Crystal & Case & Method & Remark & Result \\
\hline
clean Mo(110) surface & reaction nPrCOOH → C4H7O* + O* + H* (in which further bonds part too; nPrCOOH = butanoic acid), slab cell with a surface area of 1.12 nm² & rev-vdW-DF2//r2SCAN+rVV10 & not checked against measurements; other bonds change too & ΔEr for forming the adsorbed products from the non-interacting reactants -4.22 eV \\
bond scission of adsorbed NH2N that gives NHN* and H* on ruthenium (10-15) & - & optB88-vdW//rev-vdW-DF2 & not checked against measurements & ΔE of reaction with adsorbates at infinite separation -0.81 eV \\